Computed values

Formula & System & Theory & Remark & Result \\
\hline
slab model of the orthorhombic Pca21 HfO2 (001) surface (free-standing, 6 cation layers) & polarization along the c axis, (1×2) surface cell, 1 O²⁻ added to the positive side and 1 removed from the negative side per 52 Å² & HSE06 on r2SCAN+rVV10 geometries & not checked against measurements; the k-mesh can miss a band edge & ionization energy at the positive polar face 8.34 eV; ionisation energy I of the surface with negative bound charge 8.83 eV; EA (positive polar face) 3.06 eV; Eea (negatively polarised face) 3.55 eV; theoretical band-gap energy (counting any surface states) 5.28 eV \\
slab model of the orthorhombic Pca21 Hf0.5Zr0.5O2 (100) surface (free-standing, 6 cation layers) & polarization along the c axis, alternating Hf/Zr layers, coverage of 1 NH3 per 26 Å² on each surface & r2SCAN+rVV10 & the same calculation in HSE06 missed its lab check; sensitive to the arrangement of H; the k-mesh can miss a band edge & bulk-based ionization potential (IP) of the positive polar face 6.58 eV; IP (bulk VBM, P⁻ surface) 6.82 eV \\